DFT results

r2SCAN+D3(BJ) run on TaWS4 (P-6m2), Nb substituting for Ta, 1 in 4 finished: substitution energy E_sub = -0.05 eV
r²SCAN run on GaAl5As6 (Pmm2, #25), C_{As} (site 1 of 4), 1 in 12 finished: substitution energy E_sub = 2.49 eV
PBE+D3(BJ) run on ZrMoS4 (P-6m2, #187), Br_{S} (next to 3 Zr), 1 in 16 finished: substitution energy E_sub = -0.36 eV
LAK run on Ca4AlBi (P4mm, #99), Na_{Ca} (5-fold site), 1 in 16 (remark: doubtful: it includes the strain energy of another functional's geometry) finished: substitution energy E_sub = 0.40 eV
r²SCAN run on TaWN2 (Pmm2, #25), Ti_{Ta}, 1 in 8 (remark: doubtful: it includes the strain energy of another functional's geometry) finished: substitution energy E_sub = -2.04 eV
PBEsol run on RuNiAgAl2 (I4mm, #107), Cd_{Ag}, 1 in 5 finished: substitution energy E_sub = -0.02 eV
PBE+D3(BJ) run on Pt4SSe6Te (P3m1, #156), As_{Se} (site 3 of 6), 1 in 24 finished: substitution energy E_sub = 0.16 eV
PBEsol run on stannic selenide (I4_1/amd, #141), Bi_{Sn}, 1 in 8 (remark: doubtful: it includes the strain energy of another functional's geometry) finished: substitution energy E_sub = 0.74 eV
PBE run on HfNbAlC (P-3m1), P substituting for C (next to 6 Nb), 1 in 8 finished: substitution energy E_sub = 0.92 eV
PBE run on Al2NP (P3m1), Si substituting for N (site 1 of 3), 1 in 9 (remark: doubtful: it includes the strain energy of another functional's geometry) finished: substitution energy E_sub = 3.17 eV
PET-OMat-S (machine-learned potential) run on NaAlSi (P4/nmm, #129), Ge_{Si}, 1 in 8 finished: substitution energy E_sub = -0.31 eV
PBE run on Hf4S2Se3Te3 (P3m1, #156), Ta_{Hf} (site 3 of 4), 1 in 12 (remark: doubtful: it includes the strain energy of another functional's geometry) finished: substitution energy E_sub = 1.93 eV
LAK run on Pb2SSe (R-3m, #166), Cl_{S}, 1 in 7 (remark: doubtful: it includes the strain energy of another functional's geometry) finished: substitution energy E_sub = -0.25 eV
PBEsol run on YAlN2 (R-3m), Mg substituting for Y, 1 in 7 finished: substitution energy E_sub = 2.16 eV
LAK run on indium monobromide (Cmcm, #63), Pb_{In}, 1 in 12 (remark: doubtful: it includes the strain energy of another functional's geometry) finished: substitution energy E_sub = 1.35 eV
MACE-MPA-0 (machine-learned potential) run on Y2GeSiO7 (Cm, #8), Cl_{O} (site 1 of 5), 1 in 21 finished: substitution energy E_sub = 3.41 eV
r²SCAN run on C49 titanium disilicide (Cmcm, #63), W_{Ti}, 1 in 10 finished: substitution energy E_sub = 1.97 eV
r²SCAN run on scheelite-type lead molybdenum oxide, Nb_{Mo}, 1 in 4 finished: substitution energy E_sub = -0.17 eV
PET-OMat-S (machine-learned potential) run on Ba2NaOsO6 (Fm-3m), Zr substituting for Ba, 1 in 8 finished: substitution energy E_sub = -1.08 eV
MACE-MPA-0 (machine-learned potential) run on Sc5InN6 (Cmmm, #65), C_{N} (site 3 of 4), 1 in 12 finished: substitution energy E_sub = 2.99 eV
r²SCAN run on γ-lithium aluminium oxide, Co_{Al}, 1 in 8 finished: substitution energy E_sub = 5.89 eV
PBE run on In2PAs (P1, #1), S_{P} (site 3 of 3), 1 in 6 finished: substitution energy E_sub = -0.15 eV
SCAN run on zinc-blende gallium mononitride (F-43m, #216), Si_{Ga}, 1 in 16 (remark: doubtful: it includes the strain energy of another functional's geometry) finished: substitution energy E_sub = 0.12 eV
PBEsol run on Hf3AlN (Cmcm, #63), Cl_{N}, 1 in 6 finished: substitution energy E_sub = 3.31 eV
AM05 run on rock-salt lanthanum monotelluride (Fm-3m, #225), I_{Te}, 1 in 16 (remark: doubtful: it includes the strain energy of another functional's geometry) finished: substitution energy E_sub = 0.71 eV
r²SCAN run on SiO2 (P6322), F substituting for O (site 2 of 2), 1 in 24 finished: substitution energy E_sub = 4.31 eV
PET-OMat-S (machine-learned potential) run on cristobalite-type BPO4 (I-4), Cd substituting for B, 1 in 5 finished: substitution energy E_sub = 5.01 eV
LDA run on InGa2AlO6 (R3, #146), Pb_{Al}, 1 in 4 (remark: doubtful: it includes the strain energy of another functional's geometry) finished: substitution energy E_sub = 7.13 eV
r2SCAN+D3(BJ) run on SnSi2CGe2 (P3m1), B substituting for C, 1 in 4 (remark: doubtful: it includes the strain energy of another functional's geometry) finished: substitution energy E_sub = -0.60 eV
MACE-MPA-0 (machine-learned potential) run on CuCrBr4 (P2/m), Te substituting for Br (next to 1 Cr and 2 Cu), 1 in 16 (remark: doubtful: it includes the strain energy of another functional's geometry) finished: substitution energy E_sub = 1.15 eV
PET-MAD-S 1.6 (machine-learned potential) run on Li5In4 (P-3m1, #164), Pb_{In} (next to 3 In and 11 Li), 1 in 16 finished: substitution energy E_sub = 0.27 eV
PET-OMat-S+D3(BJ) (machine-learned potential) run on WMo3S8 (Pmm2, #25), Re_{Mo} (site 3 of 3), 1 in 6 finished: substitution energy E_sub = 1.25 eV